Ga6N5P (No. 157) (+1.5% biaxial strain in the (0001) plane, other dimensions held) was studied in PBEsol, where its lowest zone-centre optic mode frequency (negative when imaginary) equals 121.1 cm-1.